1. AlAs (F-43m), under a constant hydrostatic pressure of 8 GPa, in shear on (111) along [11-2], other stresses relaxed, stress and strain counted from the hydrostatic state: HSE06 on r2SCAN geometries (remark: on a coarse k-mesh that may miss the band edges) band gap (at r2SCAN's highest stress) 0.00 eV
2. Ge (Fd-3m), ordered alloy with In on 1 of 16 Ge sites, neutral Ge15In cell of symmetry F-43m, in tension along [111], other stresses relaxed: HSE06 on r2SCAN geometries (remark: on a coarse k-mesh that may miss the band edges) band gap (from the highest filled to the lowest empty level, so zero if the guest adds carriers, at r2SCAN's highest stress) 0.00 eV
3. Si2N2O (Cmc21), sinoite structure, axes c < b < a: DFT-r2SCAN (remark: on a k-mesh that may miss the band edges) computed band gap 5.64 eV